[r2SCAN] MgMn₂Au₂Sn (space group Imm2, #44) (remark: not the ground state): mean distance from Au to its 6 nearest neighbours = 2.707 Å